Simulation summary

With DFT-r2SCAN, we obtain for AuGeSc (P6<sub>3</sub>mc, hexagonal) (geometry optimized at the r²SCAN level) (remark: its Fermi surface is small, so slight doping could change this greatly) a product of bulk resistivity and electron mean free path for current along a, with constant mean free path of 146 ×10⁻¹⁶ Ω m², a c-axis ρ₀λ figure of merit in the constant-mean-free-path approximation of 159 ×10⁻¹⁶ Ω m² and a ρλ product (constant mean free path, from the direction-averaged conductivity) of 150 ×10⁻¹⁶ Ω m².

With DFT-HSE06, we obtain for host-network oxygen near the interface of a-In<sub>2</sub>O<sub>3</sub> covered by a-HfO<sub>2</sub> (6.5 Å into the amorphous In2O3 from interface 2, total charge +1, reaction: O-H → H on another O, sought towards the channel's middle) (remark: one path at one site in one model; may include a change elsewhere in the stack; the start is hardly a minimum; not checked against measurements) a forward reaction barrier of 0.00 eV and an E<sub>FS</sub> − E<sub>IS</sub> of -1.05 eV.

With harmonic transition-state theory on r²SCAN+rVV10//rev-vdW-DF2, we obtain for H scission step SiH<sub>3</sub>OC(CH<sub>3</sub>)(CHC(CH<sub>3</sub>)(O))* → SiH<sub>2</sub>OC(CH<sub>3</sub>)(CHC(CH<sub>3</sub>)(O))* + H* on the (110) facet of Mo (remark: the same calculation in rev-vdW-DF2 missed its lab check on barriers; it probably has a faster way to split) a log₁₀(k_−1/s⁻¹), reverse step, per site with θ = 1 for each reacting adsorbate, T = 300 °C of 8.9 and a log10 of the reactive sticking coefficient at 300 °C of 0.0.

Calculations on zinc blende GaN with Mg on 8.33% of the cation sites and O on 8.33% of the anion sites (stress-free, one quasi-random Ga44Mg4N44O4 cell) with r²SCAN+rVV10 yield a cell volume normalised by the number of cation sites of 22.79 Å³.

With HSE06-D3(BJ)//r²SCAN+rVV10, we obtain for the etch step HF(g) → F (on 1 In) + H (on 1 O) (HF splitting its H-F bond, starting over In and O) on In<sub>2</sub>O<sub>3</sub>(111) (bixbyite, fluorinated, 3.4 bridging F/nm²) (simulation box with 1.78 nm² in-plane area) (remark: not checked against measurements) a binding energy of the reactant to the surface (negative if bound) of -1.07 eV and a reaction energy from separated reactants to product of -1.08 eV.

Calculations on the aqueous-phase reaction between CH<sub>3</sub>C(O)OOH and SiH(SiH<sub>3</sub>)<sub>3</sub> forming CH<sub>3</sub>COOH and Si(OH)(SiH<sub>3</sub>)<sub>3</sub> (in pure water, 1 M undissociated molecules, continuum solvation only) with PBE0-D3(BJ)/SMD//B3LYP-D4 (remark: checked against only a few measurements) yield a Gibbs free energy change for the reaction at 25 °C of -386.7 kJ mol⁻¹.

Calculations on a Hf atom (bonded to 4 N, and to 2 Al of the surface) of intact adsorbed Hf(NMe2)4 on clean (111) surface of aluminum (coverage 0.91 × 10¹⁴ cm⁻²) with RPBE ΔSCF on r²SCAN+rVV10 geometries (remark: its lab check passed, but had no case like this; its calibration, in a metal, may not carry over; less sure for a transition metal in a compound) yield a Hf 4f7/2 binding energy (referenced to the Fermi level, calibrated to one measured line) of 15.67 eV.

With scalar-relativistic MP2, we obtain for a single gas-phase pair of neutral Ca and Sn atoms (b = 0 trajectory on the lowest electronic state found, as a function of relative translational energy) (remark: not checked against measurements) a r<sub>min</sub>(E = 1 eV) of 2.304 Å, a r<sub>min</sub>(E = 3 eV) of 2.111 Å, a r<sub>min</sub>(E = 10 eV) of 1.756 Å, a r<sub>min</sub>(E = 30 eV) of 1.449 Å, a r<sub>min</sub>(E = 100 eV) of 1.128 Å and a r<sub>min</sub>(E = 300 eV) of 0.846 Å.

With ωB97X-D3(BJ), we obtain for gaseous TiF3(OH) (name: trifluoro(hydroxo)titanium) a Ti–F distance (center to ligand) of 1.754 Å, a Ti-O internuclear distance of 1.766 Å, a smallest F–Ti–F bond angle of 108 deg, a maximum bond angle θ(F-Ti-F) of 110 deg, a min ∠F-Ti-O of 109 deg and a maximum bond angle θ(F-Ti-O) of 110 deg.

With PBE0-D3(BJ), we obtain for the gas-phase reaction SrEt2 → SrEt + Et an interatomic distance from strontium to the carbon atom of the leaving ligand in the reactant of 2.483 Å, a total Wiberg-Mayer bond order to the leaving ligand of 0.42, a reciprocal of the compliance constant of the bond that breaks of 106 N/m, a net charge on the dissociating ligand in the undissociated reactant from Bader analysis of -0.74 e and an electronic bond dissociation energy without fragment relaxation of 203 kJ mol⁻¹.

Calculations on amorphous As2Se3 with DD-PBE0 on r²SCAN+rVV10 cells (remark: a learned potential made the glass) yield a theoretical bandgap including band-tail states of 2.00 eV.

Calculations on wurtzite Al<sub>0.67</sub>Sc<sub>0.33</sub>N doped with Si (6.25% of cation sites), charge-compensated by cation vacancies (2.08% of cation sites) (σ = 0, monodomain, single SQS configuration, Al<sub>28</sub>Sc<sub>16</sub>Si<sub>3</sub>N<sub>48</sub>) with DFT-r2SCAN (remark: not checked against measurements) yield an e<sub>33</sub> of 2.28 C/m², an e<sub>31</sub> of -0.61 C/m², an e<sub>15</sub> of -0.30 C/m² and a thin-film piezoelectric stress constant e31,f (clamped) of -1.95 C/m².

Calculations on an In atom (neighbours O at 2.09, 2.14, 2.20, 2.28 and 2.31 Å; H at 1.83 Å; nearest metal Zn at 3.00 Å; 1.83 Å from the defect) at an O vacancy holding one H (charge -1; as H on metal; the missing O was bonded to 3 In and 1 Zn; nearest metals Zn at 1.7 Å, In at 2.0 Å, In at 2.3 Å, In at 2.3 Å and Zn at 3.0 Å) in amorphous InGaZnO4 with HSE06 ΔSCF on r²SCAN geometries (remark: not checked against measurements; a learned potential made the glass; it may ionize in a larger cell; metals trap two of the electrons, and in HSE06 such forms are almost never as stable as charge +1; without the cell's charged background, about 0.2 eV higher per unit of positive charge) yield an In 3d core-level shift (CLS) from the mean In binding energy in the pristine film of -0.36 eV.

With scalar-relativistic ωB97M-V, we obtain for a single gas-phase pair of neutral Rb and La atoms (b = 0 trajectory on the lowest electronic state found, as a function of relative translational energy) (remark: not checked against measurements) a r<sub>min</sub>(E = 1 eV) of 2.549 Å, a r<sub>min</sub>(E = 3 eV) of 2.289 Å, a r<sub>min</sub>(E = 10 eV) of 1.958 Å, a r<sub>min</sub>(E = 30 eV) of 1.623 Å, a r<sub>min</sub>(E = 100 eV) of 1.271 Å and a r<sub>min</sub>(E = 300 eV) of 0.967 Å.

With optB88-vdW//r²SCAN+rVV10, we obtain for 1-hexene adsorbed on amorphous SiO<sub>2</sub> surface bearing 4.1 OH groups per nm² (1.45 nm² of surface per supercell) (remark: not checked against measurements; one patch of a glass that a learned potential made; the slab has a lower form) an energy of molecular adsorption, with negative values meaning bound of -0.98 eV.

Calculations on Mo(CO)6 adsorbed on a full inhibitor layer of pyridine (bound by pyridine → C5H4N* + ½ H2; 4.7 per nm²) on bare tungsten(110) (1.48 nm² of surface per supercell) with transition-state theory on r²SCAN+rVV10 (remark: not checked against measurements; with estimated vibrations) yield a 150 °C rate constant for desorption as the intact molecule, as log10(k/s⁻¹) of 12.5.